First-principles data

Crystal, Symmetry, Case, Theory, Remark, Result
Mg3SSe2, #119, -, revPBE+D3(BJ), without LO-TO splitting, ω_max(Γ) 366 1/cm
BaO20Sr, #89, uniaxial strain ε = +2% along [110], PBE+D3(BJ), -, electronic density of states near the Fermi level (within about 0.4 eV) 0.597 states/eV per atom; energy relative to the unstrained structure 0.368 meV/atom; stress along the uniaxial loading direction (positive for tension) 0.674 GPa
AgCo, #166, -, r2SCAN, doubtful: it includes the strain energy of another functional's geometry, ΔE (vs. Cmmm phase) -31.21 meV/atom
AlN4Y3, #8, -, optB88-vdW, -, V/N 16 Å³ per atom
In6AlAs7, Cm, -, r2SCAN, -, cell parameter a 18.62 Å; b-axis lattice constant 4.275 Å; unit cell dimension c 10.46 Å; density 5.333 g/cm^3; mean distance to the closest neighbouring atom 2.589 Å; β (conventional cell) 112.0 degrees
CsNbO3, #160, -, PBE, -, calculated energy band gap 3.3 eV
AlB2N4Sc, #160, -, PBEsol, -, "min. optical phonon freq. at Γ (imag. as negative) -53.81 1/cm; relative permittivity εr (electronic contribution, averaged over directions) 6.432; long-wavelength index of refraction (isotropic average) 2.536; signed birefringence (nε − nω) -0.093"
Cu2S4W, -, "two-dimensional structure, strained +2% along both in-plane axes", WC, -, electron affinity (EA) 4.2 eV